Calculated properties

1. hexagonal TiTaC2 (P63/mmc): DFT (r2SCAN) density 9.89 g/cm³, energy above competing phases 103 meV/atom, cohesive energy 7.75 eV/atom, states at Fermi level 0.45 per eV per atom
2. Rb3Sr5Ru4MoRe3O32 (P-4): DFT (r2SCAN) density 4.95 g/cm³, energy above competing phases 15 meV/atom, cohesive energy 5.25 eV/atom
3. orthorhombic Al4Ge3Sb4SiO24 (Pmm2): r2SCAN+rVV10 density 5.84 g/cm³, energy above competing phases 15 meV/atom, cohesive energy 5.41 eV/atom
4. orthorhombic Ti5C4N (Cmcm): DFT (r2SCAN) density 5.01 g/cm³, energy above competing phases -1 meV/atom, cohesive energy 7.07 eV/atom, states at Fermi level 0.19 per eV per atom
5. orthorhombic Sc2TaN3 (Pnma): DFT (r2SCAN) density 7.95 g/cm³, energy above competing phases 85 meV/atom, cohesive energy 6.95 eV/atom, states at Fermi level 0.25 per eV per atom
6. orthorhombic Fe3Ir2Ga (Immm): DFT (r2SCAN) density 13.14 g/cm³, energy above competing phases 9 meV/atom, cohesive energy 5.45 eV/atom, states at Fermi level 0.41 per eV per atom
7. NiIr3O6 (P2/m): DFT (r2SCAN) density 11.07 g/cm³, energy above competing phases 147 meV/atom, cohesive energy 5.10 eV/atom, states at Fermi level 0.29 per eV per atom
8. monoclinic Pr2IrAg (P21/m): DFT (r2SCAN) density 9.36 g/cm³, energy above competing phases -25 meV/atom, states at Fermi level 0.61 per eV per atom
9. hexagonal Zr6Pb3C4 (P-6m2): DFT (r2SCAN) density 8.68 g/cm³, energy above competing phases 15 meV/atom, cohesive energy 6.43 eV/atom, states at Fermi level 0.31 per eV per atom
10. monoclinic Ba16GdSc14AlO40 (Pm): DFT (r2SCAN) density 5.38 g/cm³, energy above competing phases 40 meV/atom, cohesive energy 6.31 eV/atom
11. WMoSe2S2 (P3m1): r2SCAN+rVV10 density 7.20 g/cm³, energy above competing phases 22 meV/atom, cohesive energy 5.14 eV/atom
12. SbSeBr (R3m): r2SCAN+rVV10 density 5.14 g/cm³, energy above competing phases 47 meV/atom, cohesive energy 2.77 eV/atom [lab value: SbSeBr (Pnma): density 5.57 g/cm³ (298 K, X-ray)]
13. rhombohedral NiZr8As4Te8 (R3m): DFT (r2SCAN) density 6.27 g/cm³, energy above competing phases 28 meV/atom, cohesive energy 4.91 eV/atom, states at Fermi level 0.36 per eV per atom
14. rhombohedral Yb4Al2Sb2Se3 (R-3m): DFT (r2SCAN) density 7.05 g/cm³, cohesive energy 4.00 eV/atom
15. rhombohedral Pa3AsN4 (R-3m): DFT (r2SCAN) density 10.47 g/cm³, energy above competing phases 57 meV/atom, cohesive energy 6.99 eV/atom
16. tetragonal In31MoO32 (P4mm): DFT (r2SCAN) density 5.95 g/cm³, energy above competing phases 31 meV/atom, cohesive energy 4.19 eV/atom
17. orthorhombic LiMg2AlTeSe3 (Pmn21): r2SCAN+rVV10 density 3.54 g/cm³, energy above competing phases 26 meV/atom, cohesive energy 3.68 eV/atom
18. rhombohedral Zr16Cd5Ga5N8 (R3m): DFT (r2SCAN) density 7.16 g/cm³, energy above competing phases 73 meV/atom, cohesive energy 5.49 eV/atom, states at Fermi level 0.36 per eV per atom
19. tetragonal SrCu2O2 (I41/amd): DFT (r2SCAN) density 5.61 g/cm³, energy above competing phases 29 meV/atom, cohesive energy 4.58 eV/atom [lab value: density 5.51 g/cm³ (single crystal, direct density measurement)]
20. monoclinic YBiAl2O6 (P21/m): DFT (r2SCAN) density 7.07 g/cm³, energy above competing phases 54 meV/atom, cohesive energy 5.99 eV/atom
21. hexagonal LaPt4B (P6/mmm): DFT (r2SCAN) density 15.39 g/cm³, energy above competing phases 3 meV/atom, cohesive energy 6.36 eV/atom, states at Fermi level 0.28 per eV per atom
22. hexagonal ZnWN2 (P63/mmc): DFT (r2SCAN) density 11.57 g/cm³, energy above competing phases 41 meV/atom, cohesive energy 5.15 eV/atom
23. Cu2Al2SeS3 (C2): DFT (r2SCAN) density 3.88 g/cm³, energy above competing phases 5 meV/atom, cohesive energy 4.21 eV/atom
24. cubic Li2AuAl (F-43m): DFT (r2SCAN) density 6.73 g/cm³, energy above competing phases -42 meV/atom, cohesive energy 3.07 eV/atom, states at Fermi level 0.29 per eV per atom
25. orthorhombic I TiO2: DFT (r2SCAN) density 4.61 g/cm³, energy above competing phases 56 meV/atom, cohesive energy 6.73 eV/atom [lab value: density 4.1 g/cm³ (brookite); TiO2 (phase not stated): cohesive energy 456 kcal/mol (total bonding energy per mole of formula units)]
26. tetragonal TiV5W3Ag (P4/nmm): DFT (PBEsol) density 11.10 g/cm³, energy above competing phases 21 meV/atom, states at Fermi level 0.97 per eV per atom
27. orthorhombic AlNbReO6 (Cmmm), spin-restricted: DFT (r2SCAN) density 7.09 g/cm³, cohesive energy 6.37 eV/atom
28. alpha-LiGaO2 (R-3m): DFT (r2SCAN) density 5.13 g/cm³, energy above competing phases 38 meV/atom, cohesive energy 4.70 eV/atom [lab value: LiGaO2 (orthorhombic, class 2mm, Pna21): density 4.19 g/cm³]
29. orthorhombic Ta2FeCoGeSb (I212121): r2SCAN+rVV10 density 11.53 g/cm³, energy above competing phases 35 meV/atom, cohesive energy 5.88 eV/atom
30. trigonal Hf2Sb2N (P-3m1): revTPSS density 10.33 g/cm³, states at Fermi level 0.43 per eV per atom
31. NaYHf8C2N8 (P2/m): DFT (PBEsol) density 11.59 g/cm³, energy above competing phases 5 meV/atom, states at Fermi level 0.20 per eV per atom
32. triclinic CsTl3Zn2B4O10 (P-1): DFT (r2SCAN) density 5.59 g/cm³, energy above competing phases 35 meV/atom, cohesive energy 5.12 eV/atom